Simulation summary

r2SCAN+rVV10 with HSE06 band edges gives Si(100) covered by Ca₂GeO₄(010), lattice match 2 a ΔEv (Ca₂GeO₄ relative to Si) of -3.73 eV and a ΔEc (Ca₂GeO₄ relative to Si) of 0.609 eV.

r2SCAN+rVV10 with HSE06 band edges gives Y₂MoO₆(100) covered by MgAs₄(103), lattice match 2 a ΔEv (MgAs₄ relative to Y₂MoO₆) of 1.98 eV and a ΔEc (MgAs₄ relative to Y₂MoO₆) of 0.0548 eV.

r2SCAN+rVV10 with HSE06 band edges predicts that CdZnTe₂(100) [zincblende (110)] covered by K₂Pt(111), lattice match 2 has a ΔEv (K₂Pt relative to CdZnTe₂) of 0.920 eV and a ΔEc (K₂Pt relative to CdZnTe₂) of 1.22 eV.

r2SCAN+rVV10 with HSE06 band edges predicts that Pmc21 InGaN2(100) [wurtzite (11-20)] on I-42d CuAlS2(101) has a ΔEv (InGaN₂ relative to CuAlS₂) of 0.206 eV and a ΔEc (InGaN₂ relative to CuAlS₂) of -1.33 eV.

r2SCAN+rVV10 with HSE06 band edges gives MgB₉N(0001) covered by TiO₂(101) [P4₂/mnm] a ΔEv (TiO₂ relative to MgB₉N) of -1.75 eV and a ΔEc (TiO₂ relative to MgB₉N) of -0.734 eV.

r2SCAN+rVV10 with HSE06 band edges gives YCuS₂(100) covered by BaNb₂O₆(001) a ΔEv (BaNb₂O₆ relative to YCuS₂) of -3.35 eV and a ΔEc (BaNb₂O₆ relative to YCuS₂) of -1.66 eV.

r2SCAN+rVV10 with HSE06 band edges predicts that P-3m1 MgBe2N2(0001) on P63mc ZnO(11-20) has a ΔEv (MgBe₂N₂ relative to ZnO) of 1.60 eV and a ΔEc (MgBe₂N₂ relative to ZnO) of 4.51 eV.

r2SCAN+rVV10 with HSE06 band edges gives BaSe₃(001) covered by In₂O₃(100) a ΔEv (In₂O₃ relative to BaSe₃) of -1.51 eV and a ΔEc (In₂O₃ relative to BaSe₃) of -0.763 eV.